Computed values

thermal ALD of Ru on Ru(0001) from Ru(EtCp)2, then N2H4 (doses: 10 Pa for 2 s then 100 Pa for 10 s, with 5 s purges) was studied in a mean-field microkinetic model on optB88-vdW//rev-vdW-DF2 (worse than guessing on published processes) (remark: this model missed its lab check; the model has no sink for the precursor's carbon, so any that stays limits growth; self-limited growth, with solid C favoured), where its net Ru growth per cycle (300 °C) equals 0.57 atoms/nm².